Calculations on an isolated Sn adatom at the B-type step (triangular microfacet) on Zn(0001) with RPBE (remark: the same calculation in r2SCAN+rVV10 missed its lab check on barriers) yield a diffusion barrier for hopping along the lower step edge of 0.169 eV, a step-edge crossing barrier for a downward hop, referenced to the adatom at the upper edge of 0.681 eV and an Eex for descent of the step (from the upper edge) of 0.319 eV.